DFT results

[B2GP-PLYP-D3(BJ)//ωB97X-D3(BJ)] gas-phase dissociative electron attachment e⁻ + HfCl3(NEtMe) → HfCl3 + NEtMe⁻ (remark: not checked against measurements): thermochemical threshold energy at 0 K = 3.78 eV
[DFT (r2SCAN)] amorphous Ga2O3, O atom (bonded to 3 Ga; 2.43 Å from the defect) at an O vacancy holding one H (charge +1; as H on metal; the missing O was bonded to 4 Ga; nearest metals Ga at 1.8 Å, Ga at 2.1 Å, Ga at 2.2 Å, Ga at 2.3 Å and Ga at 3.4 Å) (remark: not checked against measurements; a learned potential made the glass; without the cell's charged background, about 0.2 eV higher per unit of positive charge; with the core hole its sign may differ): initial-state O 1s binding-energy shift (relative to its element's mean in the defect-free film) = 0.59 eV, initial-state O 1s binding-energy shift (relative to the same atom without the defect) = 0.59 eV
[hybrid DFT (HSE06)] substitutional nitrogen impurity (N_O) in an amorphous oxide of In and Ga in the atomic ratio 3:1, O site, pre-defect bonds 1.89/1.98 Å to Ga and 2.15/2.45 Å to In, EF = EC, vs. ½N2 and ½O2 (remark: a learned potential made the glass; not checked against measurements, and a related check on crystals missed; one site in one model): formation energy (charge +1) = 4.69 eV, formation energy (charge -1) = 4.06 eV
[DFT (PBEsol)] fluorite-type CoSi2, As_Si center (remark: not checked against measurements): isotropic principal value of the elastic dipole (positive if it expands the crystal) = 3.3 eV